crystal & case & method & remark & bond length C-H [Å] & bond length C-Ga [Å] & height above the adsorbate-free surface's top heavy atom [Å] \\
\hline
am-SiO$_{2}$ with a surface OH concentration of 4.1 per nm² & C atom (in CH3Ga; bonded to 3 H and Ga) of the adsorbed product of the step O-H* + O-GaMe2* → (O)2GaMe* + CH4 (earlier: GaMe3 binds at O-H and loses Me as CH4), coverage 0.69 × 10¹⁴ cm⁻² & r2SCAN+rVV10 & one small patch, and a learned potential made the glass; the surface is metastable, as it has a lower form; the product may have lower forms & 1.09 & 1.92 & 0.8 \\